La₃Re₂O₁₀ [C2/m]; r2SCAN meta-GGA; enthalpy of formation -2.86 eV atom⁻¹
SrGaSbO₅ [P-1], no spin; r2SCAN meta-GGA; enthalpy of formation -2.26 eV atom⁻¹
Y₁₇Ir₆AsO₃₆ [P1]; r²SCANh; enthalpy of formation -2.96 eV atom⁻¹
YInTe₃ [C2/m]; r²SCAN+rVV10; enthalpy of formation -0.98 eV atom⁻¹
Ruddlesden-Popper Ba₂SnO₄ [I4/mmm]; r²SCAN+rVV10; enthalpy of formation -2.70 eV atom⁻¹
MnNiAs [F-43m]; r2SCAN meta-GGA; enthalpy of formation -0.41 eV atom⁻¹
Sr2BiFeS5 [Pnma]; r²SCAN+rVV10; enthalpy of formation -1.38 eV atom⁻¹
Zr₇NbPd₁₆Ga₈ [Fm-3m]; r2SCAN meta-GGA; enthalpy of formation -0.70 eV atom⁻¹
HfMoO₄ [C2/m]; r²SCAN+U; enthalpy of formation -2.92 eV atom⁻¹
Ho₂Ir₂Si [C2/c]; r2SCAN meta-GGA; enthalpy of formation -1.08 eV atom⁻¹
LaIr₂GaSi [P4/nmm]; r2SCAN meta-GGA; enthalpy of formation -1.01 eV atom⁻¹
PbZnF₆ [R-3]; r²SCAN+rVV10; enthalpy of formation -2.32 eV atom⁻¹
monoclinic double perovskite La₂MgHfO₆; HSE06 hybrid DFT; enthalpy of formation -3.46 eV atom⁻¹
Zr₃Co₂Ge₃ [Cmcm]; r2SCAN meta-GGA; enthalpy of formation -0.70 eV atom⁻¹
ThFeCo4Si3 [P4/mmm]; r2SCAN meta-GGA; enthalpy of formation -0.59 eV atom⁻¹
Nb₆RuPd [Pm-3]; DFT (PBEsol); enthalpy of formation -0.18 eV atom⁻¹